HfO$_2$ (polar orthorhombic Pca2₁) doped with Er on 6.25% of the cation sublattice and charge-balanced by vacancies on 1.56% of O sites ((001) film, ε$_{xx}$ = ε$_{yy}$ = 0%, single SQS cell (Hf$_{30}$Er$_2$O$_{63}$)) was studied in r²SCAN+rVV10, where its ECN(Er) equals 6.4, its mean bond length of erbium atoms equals 2.245 Å, its ECN(Hf) equals 6.7, its mean bond length of hafnium atoms equals 2.129 Å, its ECN(O) equals 3.4 and its mean bond length of oxygen atoms equals 2.133 Å.